Crystal & Symmetry & Case & Method & Calculated direct band gap [eV] \\
\hline
Mn2Mo3O8 & P63mc & on the r2SCAN+U structure & mTASK & 1.91 \\
monoclinic B$_2$S$_3$ & P2$_1$/c & - & optB86b-vdW & 2.26 \\
K$_3$Nb$_2$AsSe$_{11}$ & Cc & r2SCAN+rVV10 optimized structure & PBE0 & 2.67 \\
pyrite-type MnTe$_2$ & - & - & B3LYP & 1.43 \\